Simulation summary

When P in an interstitial position in cubic boron monoarsenide (in the q = +1 charge state) is calculated with r²SCAN, the separation between phosphorus and its 3rd closest neighbouring arsenic atom is 2.72 Å and the P–As stretching force constant for the 3rd nearest As atom is 4.1 eV/Å².